Calculated properties

formula; space group; method; remark; result
La2Rh2Ga intermetallic; Cmce; SevenNet-l3i5 (machine-learned potential); doubtful: it relaxed to a cell whose proportions differ from the given one's by over 8%; "shear modulus (Hill average) 16.01 GPa; Young's modulus (Hill average) 45.26 GPa; Poisson's ratio (Hill average) 0.414; longitudinal speed of sound in a polycrystal 3.630 km/s; transverse speed of sound in a polycrystal 1.392 km/s; elastic Debye temperature 167.1 K"
Y3Sc2Sb3 (yttrium scandium antimonide); P6_3/mcm; PET-MAD-S 1.6 (machine-learned potential); -; "shear modulus (Hill average) 40.76 GPa; Young's modulus (Hill average) 101.5 GPa; elastic constant C11 134.6 GPa; elastic constant C12 53.66 GPa; elastic constant C13 24.13 GPa; elastic constant C33 128.7 GPa"
ordered Cd0.4Zn0.6S0.8Se0.2; Imm2; MACE-MPA-0+D3(BJ) (machine-learned potential); -; "shear modulus (Hill average) 21.83 GPa; Young's modulus (Hill average) 59.04 GPa; Poisson's ratio (Hill average) 0.353; longitudinal speed of sound in a polycrystal 4.522 km/s; transverse speed of sound in a polycrystal 2.158 km/s; elastic Debye temperature 256.9 K"
Ta2TiW3Mo10 intermetallic; Pmmm; EAM (force field); -; "shear modulus (Hill average) 114.0 GPa; Young's modulus (Hill average) 298.9 GPa; highest zone-centre vibration of the computed cell 292.5 cm⁻¹; energy of mixing from TaW2Mo5 and TaTi2Mo5 in the P42/mmc structure 0.271 meV/atom; Poisson's ratio (Hill average) 0.311; longitudinal speed of sound in a polycrystal 5.783 km/s"
Ta4W5 intermetallic; I4/mmm; PET-OMat-S (machine-learned potential); -; "shear modulus (Hill average) 80.90 GPa; Young's modulus (Hill average) 218.2 GPa; elastic constant C11 355.4 GPa; elastic constant C12 183.5 GPa; elastic constant C13 179.2 GPa; elastic constant C33 366.9 GPa"
Y2FeCo3 intermetallic; P6_3/mmc; SevenNet-l3i5 (machine-learned potential); -; "shear modulus (Hill average) 21.10 GPa; Young's modulus (Hill average) 58.29 GPa; elastic constant C11 121.3 GPa; elastic constant C12 69.42 GPa; elastic constant C13 59.62 GPa; elastic constant C33 116.3 GPa"
Co6Ru3In2MgC3; C2/m; PET-OMat-S (machine-learned potential); -; "shear modulus (Hill average) 112.3 GPa; Young's modulus (Hill average) 283.8 GPa; highest zone-centre vibration of the computed cell 741.6 cm⁻¹; energy of mixing from MgRuCo2C and InRuCo2C in the P4/mmm structure -5.825 meV/atom; Poisson's ratio (Hill average) 0.264; longitudinal speed of sound in a polycrystal 6.332 km/s"
Zr3Se2; I4/mmm; PET-MAD-S 1.6 (machine-learned potential); -; "shear modulus (Hill average) 42.14 GPa; Young's modulus (Hill average) 106.3 GPa; elastic constant C11 171.8 GPa; elastic constant C12 96.32 GPa; elastic constant C13 37.62 GPa; elastic constant C33 74.17 GPa"
Sr3Ca3SnSi2; P-62c; PET-MAD-S 1.6 (machine-learned potential); -; "shear modulus (Hill average) 23.21 GPa; Young's modulus (Hill average) 57.25 GPa; highest zone-centre vibration of the computed cell 230.9 cm⁻¹; energy of mixing from SrCaSn and SrCaSi in the P-62m structure 4.187 meV/atom; Poisson's ratio (Hill average) 0.233; longitudinal speed of sound in a polycrystal 4.539 km/s"
ZnBe2BaB2O6F2; P-3; SevenNet-0 (machine-learned potential); -; "shear modulus (Hill average) 48.46 GPa; Young's modulus (Hill average) 123.0 GPa; elastic constant C11 266.4 GPa; elastic constant C12 92.86 GPa; elastic constant C13 39.32 GPa; elastic constant C33 80.57 GPa"
Li4Ba4Bi3Sb; I4mm; SevenNet-0 (machine-learned potential); -; "shear modulus (Hill average) 15.78 GPa; Young's modulus (Hill average) 40.54 GPa; highest zone-centre vibration of the computed cell 263.9 cm⁻¹; energy of mixing from LiBaBi and LiBaSb in the P4/nmm structure 1.485 meV/atom; Poisson's ratio (Hill average) 0.285; longitudinal speed of sound in a polycrystal 3.028 km/s"
Cu5CoPt2Ni6 intermetallic; Cm; EAM (force field); -; "shear modulus (Hill average) 62.40 GPa; Young's modulus (Hill average) 165.9 GPa; highest zone-centre vibration of the computed cell 293.2 cm⁻¹; Poisson's ratio (Hill average) 0.329; longitudinal speed of sound in a polycrystal 4.612 km/s; transverse speed of sound in a polycrystal 2.328 km/s"
ordered Al0.75Ga0.25Sb; P-43m; r²SCAN; -; "shear modulus (Hill average) 32.65 GPa; Young's modulus (Hill average) 81.81 GPa; elastic constant C11 85.76 GPa; elastic constant C12 39.86 GPa; elastic constant C44 41.36 GPa; Poisson's ratio (Hill average) 0.253"
FeMgRbCsH6; P3m1; SG4; -; "shear modulus (Hill average) 13.23 GPa; Young's modulus (Hill average) 32.89 GPa; highest zone-centre vibration of the computed cell 1622 cm⁻¹; energy of mixing from Rb2MgFeH6 and Cs2MgFeH6 in the P-3m1 structure 1.758 meV/atom; Poisson's ratio (Hill average) 0.243; longitudinal speed of sound in a polycrystal 3.446 km/s"
NiRhF6 (nickel rhodium fluoride); P312; MACE-MPA-0 (machine-learned potential); -; "shear modulus (Hill average) 37.73 GPa; Young's modulus (Hill average) 91.14 GPa; elastic constant C11 96.30 GPa; elastic constant C12 29.28 GPa; elastic constant C13 30.33 GPa; elastic constant C33 95.25 GPa"
Ta2WMo; P4mm; EAM (force field); -; "shear modulus (Hill average) 95.90 GPa; Young's modulus (Hill average) 252.9 GPa; elastic constant C11 333.1 GPa; elastic constant C12 179.1 GPa; elastic constant C13 179.9 GPa; elastic constant C33 345.8 GPa"
ordered ZnAs1.25P0.75; P1; PET-OMat-S+D3(BJ) (machine-learned potential); -; "shear modulus (Hill average) 36.20 GPa; Young's modulus (Hill average) 91.25 GPa; highest zone-centre vibration of the computed cell 377.9 cm⁻¹; energy of mixing from ZnP2 and ZnAs2 in the Pna21 structure 19.43 meV/atom; Poisson's ratio (Hill average) 0.260; longitudinal speed of sound in a polycrystal 4.929 km/s"
ordered Ga0.25Al0.75P0.25Sb0.75; Amm2; PBEsol; -; "shear modulus (Hill average) 32.76 GPa; Young's modulus (Hill average) 83.04 GPa; Poisson's ratio (Hill average) 0.267; Vickers hardness (empirical estimate) 4.947 GPa"
Sn3Zn3Ta2ZrMg3; P-1; PET-MAD-S 1.6 (machine-learned potential); -; "shear modulus (Hill average) 35.03 GPa; Young's modulus (Hill average) 92.40 GPa; highest zone-centre vibration of the computed cell 317.8 cm⁻¹; energy of mixing from MgZrZnSn and MgTaZnSn in the Pmmm structure -6.799 meV/atom; Poisson's ratio (Hill average) 0.319; longitudinal speed of sound in a polycrystal 4.071 km/s"
zinc metastannate (ZnSnO3); R-3c; MACE-MPA-0 (machine-learned potential); -; "shear modulus (Hill average) 78.69 GPa; Young's modulus (Hill average) 204.0 GPa; elastic constant C11 315.6 GPa; elastic constant C12 148.1 GPa; elastic constant C13 105.8 GPa; elastic constant C33 204.0 GPa"
ScU3Co6Ge2 (scandium uranium cobalt germanide); P3m1; SevenNet-0 (machine-learned potential); -; "shear modulus (Hill average) 23.51 GPa; Young's modulus (Hill average) 66.63 GPa; highest zone-centre vibration of the computed cell 288.4 cm⁻¹; energy of mixing from U2Co3Ge and Sc2Co3Ge in the P63/mmc structure 12.77 meV/atom; Poisson's ratio (Hill average) 0.417; longitudinal speed of sound in a polycrystal 3.738 km/s"
NaRhS2 (sodium rhodium sulfide); P-3m1; HSE06; -; "shear modulus (Hill average) 40.98 GPa; Young's modulus (Hill average) 104.2 GPa; elastic constant C11 165.8 GPa; elastic constant C12 56.30 GPa; elastic constant C13 39.63 GPa; elastic constant C33 104.0 GPa"
Ir3Co5Ni2; P3m1; MACE-MPA-0 (machine-learned potential); -; "shear modulus (Hill average) 111.6 GPa; Young's modulus (Hill average) 291.6 GPa; elastic constant C11 459.8 GPa; elastic constant C12 204.1 GPa; elastic constant C13 141.7 GPa; elastic constant C33 388.5 GPa"
CoCu2Al4 intermetallic; C2/m; MACE-MPA-0 (machine-learned potential); -; "shear modulus (Hill average) 37.78 GPa; Young's modulus (Hill average) 102.2 GPa; Poisson's ratio (Hill average) 0.353; longitudinal speed of sound in a polycrystal 5.664 km/s; transverse speed of sound in a polycrystal 2.701 km/s; elastic Debye temperature 380.2 K"